DFT results

a free-standing (100) film of 6 cation layers cut from brookite (Pbca) TiO2, indexed on a 9.2 × 5.4 × 5.1 Å cell, bare by r2SCAN+rVV10 (remark: not checked against measurements; these methods wrongly put other TiO2 phases below rutile) => total energy minus that of the bulk rutile (P42/mnm) phase 382.3 meV per cation, bulk transformation energy from rutile (P42/mnm) to the polymorph from which the slab was cut -15.8 meV per cation